Formula; Symmetry; System; Functional; Cell volume per atom [Å³/atom]
GeSi2N4; Pm; -0.8% uniaxial strain along [100]; GFN1-xTB (tight binding); 11.8